r2SCAN gives tetragonal Ba2LaZn2TaO8 (P4/mmm, #123) a me* of 0.47 m_0. r2SCAN predicts that LuBi2O4Cl (P4/mmm) has a me* of 0.29 m_0.